DFT results

crystal & symmetry & method & result \\
\hline
SrSiH6 & C2/c & DFT-PBE & volumetric mass density 2.56 g/cm³; formation energy ΔE_cp relative to the most competing phases -2 meV atom⁻¹; cohesive energy E_c 2.68 eV atom⁻¹ \\
Rb2MgCrF6 & I4/mmm & r2SCAN+U & volumetric mass density 4.18 g/cm³; formation energy ΔE_cp relative to the most competing phases 24 meV atom⁻¹ \\
Hg2SrBaO4 & C2/m & DFT-r2SCAN & volumetric mass density 6.52 g/cm³; formation energy ΔE_cp relative to the most competing phases 7 meV atom⁻¹; cohesive energy E_c 3.82 eV atom⁻¹ \\
AlRbI4 & P4_2/nmc & optB86b-vdW & volumetric mass density 3.59 g/cm³; formation energy ΔE_cp relative to the most competing phases 49 meV atom⁻¹ \\